Simulation summary

SrPbO2 [Pma2], at the lattice parameters of BaPbO2 by revPBE+D3(BJ) -> computed direct band gap 1.537 eV